First-principles data

DFT-PBE gives a nanosheet of ordered CrBr<sub>2.5</sub>Cl<sub>0.5</sub> (remark: doubtful: it includes the strain energy of another functional's geometry) a formation energy from the elements of -1.0 eV per atom.
DFT-PBEsol predicts that the strontium hafnium niobium oxide Sr<sub>4</sub>Hf<sub>3</sub>NbO<sub>12</sub> [P-1] has a formation energy from the elements of -3.4 eV per atom.
RPBE gives the iridium palladium germanide IrPdGe [P4/nmm] (remark: doubtful: it includes the strain energy of another functional's geometry) a formation energy from the elements of -0.1 eV per atom.
MACE-MPA-0 (machine-learned potential) gives the lead cadmium bromide PbCdBr<sub>4</sub> [P2/m] (remark: doubtful: it includes the strain energy of another functional's geometry) a formation energy from the elements of -1.0 eV per atom.
Measurements on SnF2 (monoclinic, C2/c) find a formation enthalpy of -649 kJ/mol. DFT-PBEsol predicts that SnF<sub>2</sub> (tin difluoride) [P4<sub>1</sub>2<sub>1</sub>2] has a formation energy from the elements of -2.3 eV per atom.
PBE+D3 predicts that a nanosheet of Sb<sub>2</sub>Te<sub>3</sub> (diantimony tritelluride) [R-3m] (layer count 1) (remark: doubtful: it includes the strain energy of another functional's geometry) has a formation energy from the elements of -0.1 eV per atom.
DFT-PBE gives the hafnium titanium tin oxide HfTi<sub>2</sub>SnO<sub>8</sub> [Imm2] a formation energy from the elements of -2.7 eV per atom.
optB88-vdW predicts that K4 O5 Sb2 [Amm2] has a formation energy from the elements of -1.6 eV per atom.
DFT-PBE gives Cd3 S1 Se1 Te2 Zn1 [Pmm2] a formation energy from the elements of -0.5 eV per atom.
DFT-PBE gives InGaAl2P3N [Pm] a formation energy from the elements of -0.4 eV per atom.
PBE+D3(BJ) predicts that the tin platinum sulfide SnPtS<sub>4</sub> [P2/m] has a formation energy from the elements of -0.5 eV per atom.
DFT-PBEsol gives the barium titanium niobium oxide Ba<sub>2</sub>TiNbO<sub>6</sub> [P4/mmm] a formation energy from the elements of -3.1 eV per atom.
DFT-PBEsol gives the Nb-Co-Cu-Sn compound Nb<sub>2</sub>CoCuSn<sub>2</sub> [P3m1] a formation energy from the elements of -0.1 eV per atom.
DFT-PBE gives CoNiP2 [Pmma] a formation energy from the elements of -0.5 eV per atom.
DFT-PBEsol gives Li4 O10 Si2 Ti1 Zr1 [P4mm] a formation energy from the elements of -2.8 eV per atom.
DFT-PBEsol predicts that VGaC2 [P3m1] (remark: doubtful) has a formation energy from the elements of 0.5 eV per atom.